Simulation summary

Within PBEsol+SOC, the point defect Ba_Y in M-yttrium tantalate in C2/c (1 of 4 replaced) is found to have a net spin moment of the cell of 0.996 μB, a largest spin moment on one atom of 0.343 μB and a largest orbital moment on one atom, in size of 0.005 μB. Within HSEsol, the neutral point defect V_N in strontium iron nitride Sr3FeN3 in P63/m (28-atom host supercell) is found to have a net spin moment of the cell of 0.903 μB and a largest spin moment on one atom of 2.846 μB. Within rev-vdW-DF2, the point defect Pd_In in InN (indium nitride) in F-43m (1 of 16 replaced) is found to have a net spin moment of the cell of 2.902 μB and a largest spin moment on one atom of 1.166 μB. Within DFT (PBEsol), the point defect Sn_As in NaScAs2O7 in C2 (doped with 16.7% tin) is found to have a net spin moment of the cell of 1 μB and a largest spin moment on one atom of 0.240 μB. Within WC, the point defect Ge_Zn in chalcopyrite zinc silicon arsenide in I-42d (doped with 6.25% germanium) is found to have a net spin moment of the cell of 0.001 μB and a largest spin moment on one atom of 0.001 μB. Bi substituting for Se in PbB2Se4 in I422 (1 in 16) was studied in DFT (PBEsol) (remark: doubtful: the moment doesn't fit the electron count, so bands are partly filled on this k-mesh), where its net spin moment of the cell equals 0.806 μB and its largest spin moment on one atom equals 0.120 μB. Within DFT (PBEsol), Mn substituting for Ta in Ta2O5 in Cmmm (1 in 12) is found to have a net spin moment of the cell of 2 μB and a largest spin moment on one atom of 1.801 μB. The point defect Li_Zn (site 3 of 3) in MgZn3S3Te in Pm (doped with 8.33% lithium) was studied in BLYP (remark: doubtful), where its net spin moment of the cell equals 0.258 μB and its largest spin moment on one atom equals 0.070 μB. The neutral point defect Vac_S (site 2 of 9) in Hf4VS9Te in P3m1 (45-atom host supercell) was studied in HISS, where its net spin moment of the cell equals 3.889 μB and its largest spin moment on one atom equals 1.882 μB. A neutral Ga-on-Se antisite (site 3 of 3) in Ga4Se3S in P-6m2 (48-atom cell) was studied in SCAN+rVV10 (remark: doubtful: the moment doesn't fit the electron count, so bands are partly filled on this k-mesh), where its net spin moment of the cell equals 0.754 μB and its largest spin moment on one atom equals 0.127 μB. Within vdW-DF2, the neutral point defect Ti_Na in Na2Ti6O13 (sodium hexatitanate) in C2/m (42-atom host supercell) is found to have a net spin moment of the cell of 3.002 μB and a largest spin moment on one atom of 1.378 μB. The point defect As_Te (site 3 of 4) in MgZn6S3Te4 in Cm (1 of 12 replaced) was studied in HSE06 hybrid DFT (remark: doubtful), where its net spin moment of the cell equals 0.500 μB and its largest spin moment on one atom equals 0.104 μB.